Simulation summary

compound & symmetry & case & theory & remark & result \\
\hline
In2O3 in the amorphous phase & - & O atom (bonded to 3 In; 3.78 Å from the defect) at an O vacancy holding two H (charge +2; as one H on metal and a hydroxyl; the missing O was bonded to 4 In; nearest metals In at 2.0 Å, In at 2.3 Å, In at 2.4 Å, In at 2.9 Å and In at 4.0 Å) & HSE06 on r2SCAN geometries & such values missed their lab check; a learned potential made the glass & quadrupole coupling C_Q of ¹⁷O 4.21 MHz \\
SnS2/In2Te3 heterobilayer with polar α-In2Se3-type In2Te3 & - & 2×2 on √3×√3 cells, rotated by 30°, the polar layer strained to fit, as the polar layer's dipole switches from away from SnS2 to toward it & rev-vdW-DF2 & not checked against measurements; rough, as the gap is nearly or fully closed & change in the electrostatic potential step (vacuum above minus below) 0.979 V; change in the mean electrostatic potential at SnS2's atoms relative to the polar layer's 0.152 V \\
Si4O5N2 glass & - & reaction Si-N + HBr → Si-Br + H-N of one molecule with one Si-N bond, at one 1.75 Å bond picked for a low product, with the attacked Si bonded to 2 O and 2 N, and the leaving N to 3 Si at angles of 88° and 137° to the bond & PBE0-D3(BJ) on r2SCAN+rVV10 geometries & the same calculation in r2SCAN+rVV10 missed its lab check on reaction energies; a learned potential made the glass & reaction energy (from the free gas and the empty glass, negative if favourable) -1.60 eV \\
α-Al2O3 & R-3c & C on Al's site next to a vacancy of O, net spin 0 μB at charge +3 and 1 μB at charge +2, in a metastable form at charge +3 & DFT-HSE06 & one charge is never the lowest (negative U) & mass-weighted displacement ΔQ between the charge states (+3/+2) 1.82 amu^½ Å; largest displacement of an atom between the charge states (+3/+2) 0.28 Å \\
interstitial B inside the layer in free-standing monolayer InSe & - & - & rev-vdW-DF2 & the same atoms are lower as another defect; not checked against measurements & formation energy when neutral (from α-B) 3.68 eV \\
NiCp(NO) adsorbed on Si-terminated NiSi2(111) precovered with 5.2 CH3 per nm² & - & 1.15 nm² cell & rev-vdW-DF2 & - & Ni-N bond length within the adsorbate 1.85 Å; N-O bond length within the adsorbate 1.51 Å \\
an O vacancy near the interface of amorphous SiO2 on amorphous InGaZnO4 & - & 0.1 Å into the amorphous SiO2 from interface 2 & DFT-r2SCAN & one site in one model; one charge is only metastable; a nearby site is lower; a lower state of another sort isn't counted; the same calculation in HSE06 missed its lab check & transition level above valence band of amorphous InGaZnO4 (+2/+1) 1.54 eV \\
gaseous TaO(OH)(OtBu)2 & - & name: bis(tert-butoxo)(hydroxo)oxotantalum & binary-encounter-Bethe (BEB) theory on G0W0 levels//ωB97X-D3(BJ) & not checked against measurements & total electron-impact ionization cross section at 12 eV 0.563 Å²; total electron-impact ionization cross section at 15 eV 3.64 Å²; total electron-impact ionization cross section at 20 eV 11.2 Å²; total electron-impact ionization cross section at 30 eV 22.3 Å²; total electron-impact ionization cross section at 50 eV 31.9 Å²; total electron-impact ionization cross section at 70 eV 34.4 Å² \\